Calculated properties

HSE06 run on zincblende GeSi, erbium on the silicon site (Er_{Si}) (remark: not checked against measurements) finished: maximum stable charge state, q_max = 1 e, lowest thermodynamically stable charge state = -1 e
DD-RSH-CAM run on YAG (Al5O12Y3), ruthenium interstitial defect (Ru_{i}) (remark: a lower state may be missing; a further charge may be stable; a charge may not be stable; the carriers may be the host's own; this method missed its lab check) finished: maximum stable charge state, q_max = 6 e
HSE06 run on tetragonal GeSi3 (space group P-4m2), tellurium on the germanium site (Te_{Ge}), alloy with an ordered atomic arrangement (remark: a further charge may be stable; this method missed its lab check) finished: maximum stable charge state, q_max = 2 e, lowest thermodynamically stable charge state = 0.00 e
r2SCAN+rVV10 with HSE06 band edges run on 2H-MoS2 (space group P63/mmc), Pd on Mo's site finished: maximum stable charge state, q_max = 1 e
DD-RSH-CAM run on orthorhombic HfO4Zr (space group Cmmm), tungsten interstitial defect (W_{i}) (remark: a lower state may be missing; this method missed its lab check) finished: maximum stable charge state, q_max = 6 e
HSE06 run on Al on Sn's site in free-standing monolayer 1T-SnSe2 finished: highest thermodynamically stable charge state = 1 e, minimum stable charge state = -1 e
r2SCAN with HSE06 band edges run on rhombohedral GaInO4Zn (space group R3m), strontium on the indium site (Sr_{In}) (remark: a further charge may be stable; this method missed its lab check) finished: maximum stable charge state, q_max = 0.00 e, lowest thermodynamically stable charge state = -1 e
HSE06 run on c-AsB, molybdenum interstitial defect (Mo_{i}) (remark: a lower state may be missing; this method missed its lab check) finished: maximum stable charge state, q_max = 1 e, lowest thermodynamically stable charge state = 0.00 e
HSE06 run on monoclinic Al7BN8 (space group Cm), zinc on the aluminum site (Zn_{Al}), atomically ordered alloy, substitution at the 4b Wyckoff site, 4 neighbouring N atoms, average site–N distance 1.90 Å (remark: a charge may not be stable; a further charge may be stable; not checked against measurements) finished: maximum stable charge state, q_max = 3 e
r2SCAN with HSE06 band edges run on ZrO2 (space group Pca21), Rh on Zr's site (remark: a charge may not be stable; the carriers may be the host's own) finished: maximum stable charge state, q_max = 3 e
DD-RSH-CAM run on alpha-OSn (space group P4/nmm), bromine on the oxygen site (Br_{O}) (remark: this method missed its lab check) finished: maximum stable charge state, q_max = 1 e, lowest thermodynamically stable charge state = 0.00 e
HSE06 run on anatase O2Ti (space group I41/amd), palladium interstitial defect (Pd_{i}) (remark: a further charge may be stable; a lower state may be missing; this method missed its lab check) finished: maximum stable charge state, q_max = 4 e, lowest thermodynamically stable charge state = 0.00 e